Computed values

formula, symmetry, experiment, method, remark, formation energy [eV/atom]
LaCuN, P4/nmm, -, DFT (PBEsol), -, -0.74
Ca₂Cu₄SeO₃, Cm, -, hybrid DFT (HSE06), -, -1.15
Cu₂GaAlO₂Se₂, C2, -, hybrid DFT (HSE06), -, -1.08
cubic Zr₂C, Fd3̄m, -, DFT (PBEsol), -, -0.71
Hf₂S₃Se, Pm, -, PET-MAD-S 1.6 (machine-learned potential), doubtful: it includes the strain energy of another functional's geometry, -1.76
CsLiGa₂S₄, I4̄, -, PET-OMAD-S (machine-learned potential), -, -0.91
BaPb2MgO, P4/mmm, -, DFT-LDA, -, -0.84
CsAg₂Cl₃, Immm, -, WC, -, -1.10
Rb₂TeBr₆, I4/m, -, DFT-LDA, -, -1.39
ScNiF₆, R3̄, -, hybrid DFT (HSE06), -, -3.07
ZrRuFeSn, F4̄3m, -, rMS-RPBEl, -, -0.45
Au₂PtZn₄, R3̄m, -, rev-vdW-DF2, doubtful: it includes the strain energy of another functional's geometry, -0.28
In₃Al₂NSb₄, R3m, -, DFT (PBEsol), -, 0.04
MgRhPtAu, Pmmm, -, vdW-DF-cx, doubtful: it includes the strain energy of another functional's geometry, -0.33
Lu3GeS2, P-3m1, -, r2SCAN+D3(BJ)-ATM+SOC, -, -1.81
SiO₂, Ibam, "SiO2 (quartz, P3121): formation enthalpy -209.9 kcal/mol (298 K)", hybrid DFT (HSE06), doubtful: it includes the strain energy of another functional's geometry, -2.92